Computed values

Within r2SCAN meta-GGA, C on Si's site next to F on C's site in 4H-SiC (space group P63mc) (4H polytype, charge +3, Cs symmetry, local vibrational mode: the 2nd highest of 2) (remark: may lie within the host's longitudinal optical band) is found to have a harmonic frequency of 1011 1/cm and a harmonic vibrational wavenumber after ¹²C → ¹³C isotopic substitution of the defect's C of 992 1/cm.
Within optB88-vdW//rev-vdW-DF2, the reaction Ti(CH3CH(CH3)O)4* → Ti(CH3CH(CH3)O)3(CH3C(CH3)O)* + H* on Si-terminated C54-TiSi2(111) (remark: this method puts whole depositions too far uphill) is found to have a reaction energy with each species adsorbed separately of 0.60 eV.
A freestanding 0.62-nm-diameter nanowire oriented along the [0001] direction of tantalum nitride (TaN) (space group #187) (wire stoichiometry Ta4N4, 8 atoms in the 1D unit cell) was studied in r2SCAN meta-GGA (remark: partly reconstructed from the ideal cut; magnetic here, unlike the bulk, perhaps spuriously), where its largest local magnetic moment on any atom equals 0.34 μ_B, its algebraically smallest magnetic moment on any atom (largest moment defined as positive) equals -0.34 μ_B and its summed site magnetic moments Σm_i per 8-atom cell equals 0.00 μ_B.
An O atom (neighbours Ga at 1.93 Å (which has 5 O), Zn at 1.98 Å (4 O), In at 2.25 Å (5 O), In at 2.37 Å (5 O); 2.55 Å from the defect) at an O vacancy (charge 0; the missing O was bonded to 1 In, 1 Ga and 1 Zn; nearest metals Ga at 1.4 Å, In at 1.8 Å, Zn at 2.0 Å, In at 3.6 Å and In at 3.8 Å) in amorphous In-Ga-Zn-O (In:Ga:Zn = 2:1:1) was studied in HSE06 ΔSCF on r²SCAN geometries (remark: not checked against measurements; a learned potential made the glass), where its ΔEB(O 1s) with respect to the pristine-film O average equals -0.40 eV.
the aqueous equilibrium [TaO(OH)3(H2O)2] + H2NSO3⁻ + H⁺ ⇌ [Ta(H2NSO3)(OH)4(H2O)] + H2O (ligand, in any protonation state: sulfamate) was studied in PBE0-D3(BJ)/SMD//B3LYP-D4 with no outer waters and a literature proton hydration energy (remark: not checked against measurements, and ωB97M-V/SMD's mean absolute error on binding constants is 8.1 log units), where its log Keq at 25 °C equals 5.2.
the vapor-phase conversion of MoI4 and AlH3 into MoHI3 and AlH2I by exchange of ligands was studied in ωB97X-D3(BJ), where its r_Mo–H (new bond in product 1) equals 1.65 Å, its MBO(Mo–H) for the new bond in the first product equals 0.97, its Hirshfeld stockholder charge on the first product's molybdenum atom equals 0.36 e, its Al-I bond length in the second product (bond formed by the reaction) equals 2.45 Å, its Mayer bond order (MBO) of the newly formed Al–I bond in the second product equals 1.20 and its partial atomic charge of aluminum in the second product (Hirshfeld method) equals 0.46 e.
atomic H adsorbed on Al/Ni-terminated NiAl(110) precovered with 12.8 Al per nm² (lateral cell area: 0.94 nm²) was studied in rev-vdW-DF2 (remark: this method missed its lab check on clean surfaces), where its formation energy referenced to gas-phase H2 equals -0.09 eV and its change in adsorption energy relative to the clean surface (positive = weaker binding) equals 0.22 eV.
the gas-phase reaction YCl3(OH2) → YCl3 + H2O was studied in r²SCAN-D4//PBE0-D3(BJ) (remark: not checked against measurements), where its bond-breaking enthalpy at 298 K equals 114.7 kJ mol⁻¹.
layered hexagonal (held flat) Al0.67Sc0.33N with Y on 16.7% of the cation sites (stress-free, one quasi-random Al24Sc16Y8N48 cell) was studied in DFT-LDA (remark: not checked against measurements), where its ΔE relative to wurtzite equals 54.0 meV per formula unit.
Within HSE06 on r²SCAN geometries, an O atom (bonded to 2 Ga and 1 Zn; 3.98 Å from the defect) at an O vacancy holding two H (charge +2; as one H on metal and a hydroxyl; the missing O was bonded to 2 In, 1 Ga and 1 Zn; nearest metals Ga at 1.7 Å, In at 2.2 Å, Zn at 2.6 Å, In at 2.7 Å and Ga at 3.7 Å) in amorphous In-Ga-Zn-O (In:Ga:Zn = 1:3:2) (remark: such values missed their lab check; a learned potential made the glass) is found to have a ¹⁷O QCC (C_Q) of 4.68 MHz.
polar orthorhombic (Pca21) HfO2 with Mg on 3.12% of the cation sites and compensating vacancies on 1.56% of the O sites ((001) epitaxial film, biaxial strain of +3%, alloy modelled by one Hf31MgO63 SQS, spatially uniform switching by oxygen transit through the metal planes, via Pbcm) was studied in HSE06 on r²SCAN+rVV10 geometries, where its computed Eg (at the transition state) equals 4.70 eV.
Within rev-vdW-DF2, the reaction CH3CNCH3* → CH3CNCH2* + H* on Al/Ir-terminated IrAl(110) (remark: this method missed its lab check; a stray imaginary mode, so a lower structure may lie near) is found to have a barrier height from the adsorbed reactant to the transition state of 1.16 eV.
Within optB88-vdW//rev-vdW-DF2, the reaction 3/13 Al3Ti(s) + Ti(CH3)Cl3(g) → 9/13 AlCl3(s) + TiC(s) + 3/13 TiCl4(g) + 3/2 H2(g) (remark: this method missed its lab check, putting depositions too far uphill) is found to have a reaction energy (electronic) of -1.78 eV, a ΔrG at 200 °C, pi = 1 bar for every gas of -1.97 eV, a ΔrG at 300 °C, pi = 1 bar for every gas of -1.97 eV and a ΔrG at 400 °C, pi = 1 bar for every gas of -1.96 eV.
Lu2Ni12As7 (space group #174) was studied in r2SCAN meta-GGA, where its cell length a equals 9.275 Å and its lattice parameter c equals 3.761 Å.
Within B2GP-PLYP-D3(BJ)//ωB97X-D3(BJ), the gas-phase dissociative electron attachment e⁻ + AlCl2(StBu) → AlCl(StBu) + Cl⁻ (remark: not checked against measurements) is found to have a thermochemical onset at 0 K of 1.42 eV.
SiH adsorbed on Rh(211) (lateral cell area: 1.07 nm²) was studied in rev-vdW-DF2 (remark: at best metastable in rev-vdW-DF2), where its average formation energy per adsorbate at a coverage of 16.9 nm⁻², relative to gas-phase SiH4 and H2 equals -1.19 eV.
Within rev-vdW-DF2, the reaction PF2* → PF* + F* on Al/Rh-terminated RhAl(110) (remark: not checked against measurements) is found to have a reaction energy with each species adsorbed separately of 0.05 eV.
the gas-phase dissociation EtNH2 → NHEt + H (parent molecule: ethylamine) was studied in PBE0-D3(BJ)//ωB97X-D3(BJ) (remark: not checked against measurements), where its D_0 equals 4.05 eV.
gaseous 4-MeOC6H4NH2 (name: 4-methoxyaniline) was studied in binary-encounter-Bethe (BEB) theory on Hartree-Fock orbitals with an ωB97M-V threshold (remark: not checked against measurements), where its electron ionization (EI) cross-section peak energy equals 78 eV.
Within ωB97X-D3(BJ), the vapor-phase conversion of MoF6 and Al(CH3)3 into Mo(CH3)F5 and Al(CH3)2F by exchange of ligands is found to have an entropy change of the reaction at 298 K and 1 bar of 17.3 J/(mol K) and a zero-point energy difference (products minus reactants) of 6.5 kJ mol⁻¹.
Within ωB97M-V/C-PCM//B3LYP-D4, the aqueous cleavage of the Si-Si bond of SiH3-SiH3 (a cluster model of silicon) by F⁻ (3 further explicit waters, etchant at 1 mol/L, associative path) (remark: this method missed its lab check; no saddle was found, so a constrained structure stands in for it; in ωB97M-V/SMD it lies below a neighboring minimum, so is no barrier from that side) is found to have a ΔG_TS2 (Si-Si breaking, T = 25 °C, relative to the free reactants) of 76.3 kJ mol⁻¹.
Within r²SCAN-D4//ωB97X-D3(BJ), the gas-phase reaction e + Te(SH) → Te⁺ + SH + 2e (remark: not checked against measurements) is found to have a thermochemical onset at 0 K of 11.39 eV.
Within ωB97M-V//ωB97X-D3(BJ), the gas-phase dissociative electron attachment e⁻ + SbCl2(NHMe) → SbCl2 + NHMe⁻ (remark: not checked against measurements) is found to have a thermochemical onset at 0 K of 2.23 eV.
Within r2SCAN meta-GGA, a Zn atom (bonded to 5 O; 3.76 Å from the defect) at interstitial H (charge -1; as H on metal; nearest metals Ga at 1.6 Å, Zn at 2.4 Å, Ga at 3.0 Å, Ga at 3.2 Å and Zn at 3.3 Å) in a-Ga-Zn-O (cation ratio Ga:Zn = 1:1) (remark: not checked against measurements; a learned potential made the glass; usually not the lowest form at this charge; without the cell's charged background, about 0.2 eV higher per unit of positive charge; with the core hole its sign may differ) is found to have an initial-state contribution to the Zn 1s binding energy shift from the average over Zn atoms in the defect-free film of -0.44 eV and a ΔEB(Zn 1s, initial state) with respect to the same site in the defect-free cell of 0.16 eV.
a 3-atom In cluster on Ru(0001) (lowest flat-lying form) was studied in r²SCAN+rVV10 (remark: the program warned about an electronic state), where its minimum In–In distance within the cluster equals 3.08 Å, its d_min(Ru_surf) equals 2.69 Å, its total Bader charge of the cluster equals 0.79 e, its sum of the Hirshfeld spin moments of the cluster atoms equals 0.0 μ_B and its cluster adhesion energy referenced to the unrelaxed gas-phase cluster in its supported shape (positive means bound) equals 7.84 eV.
Within TASK, an H interstitial near the Al2O3/GaN(0001) interface (z = 0.8 Å into the GaN from interface 2, GaN N face (000-1) against Al2O3, coordination 1 N (q = +1) and 3 Al (q = -1)) (remark: one site in one model; the H stays a proton, with its electrons on the stack's own atoms; its depth differs with its charge; the same calculation in HSE06 missed its lab check) is found to have an effective electron correlation energy, U_eff, of the defect in charge state 0 of -3.66 eV.
Sb adatom on free-standing 1H-MoS2 monolayer with a θ = 21.8° 5-7 tilt GB featuring Mo-Mo bonds (where the atom settles on the sheet) was studied in r²SCAN+rVV10 (remark: this method missed its lab check), where its d⊥ from the sheet mid-plane equals 2.30 Å.
Within r²SCAN+rVV10, a vacancy of N at the 180° domain wall on (11-20) in wurtzite AlN (the armchair inversion boundary, charge +3, one defect per 107 Å² of wall) (remark: not checked against measurements; uncorrected for its images' field, which can attract the wall) is found to have a defect-to-DW binding energy (positive means attraction) of 0.312 eV and an absolute domain-to-domain energy difference of the defect of 0.000 eV.
Within DFT-LDA, anatase TiO2 with 5 Ti replaced by Zr in a supercell of 8 formula units (single quasirandom supercell with P2 symmetry at zero stress, a ≤ b along the ideal anatase axes) (remark: not checked against measurements; includes local shifts around the defects) is found to have a mean Ti polar displacement along the a axis of 0.005 Å, an average polar shift of Ti in the b direction of 0.005 Å, a mean Ti polar displacement ⟨uc⟩ of 0.000 Å and an ionic contribution to the polarization based on formal charges of 0.1 μC/cm².
An In atom (bonded to 6 O; to 5 O without the defect; 3.01 Å from the defect) at an O vacancy (charge +2; the missing O was bonded to 2 In and 1 Zn; nearest metals In at 2.1 Å, Zn at 2.2 Å, In at 2.3 Å, Zn at 2.9 Å and In at 2.9 Å) in a-In-Zn-O (cation ratio In:Zn = 1:1) was studied in HSE06 on r²SCAN geometries (remark: such values missed their lab check, which had only other elements; a learned potential made the glass), where its ¹¹⁵In quadrupolar coupling constant C_Q equals 357 MHz.
Within LAK with a full core hole on r²SCAN geometries, an O atom (neighbours Ga at 1.91 Å (which has 4 O), In at 2.05 Å (5 O), In at 2.25 Å (5 O), In at 2.65 Å (6 O)) in amorphous InGaZnO4 of low density (4.75 g/cm³) (defect-free, quenched sample 2, 1 eV broadening, energy scale calibrated to ZnO's measured peak) (remark: not checked against measurements; a learned potential made the glass) is found to have a σ_peak (O K-edge absorption, 1st of 2 peaks) of 0.88 Mb and a X-ray absorption cross-section σ at the 2nd of 2 O K-edge peaks of 0.76 Mb.
Within RPBE on rescaled r²SCAN geometries, vacancy-trapped oxygen in molybdenum (Mo) (space group #229) (oxygen uptake from H2O with H2 evolution, at a site bordered by 5 Mo, counting the cost of creating the vacancy) (remark: not checked against measurements) is found to have an E_sol (no ZPE) of 2.85 eV and a ΔE_sol (with r2SCAN ZPE correction) of 2.63 eV.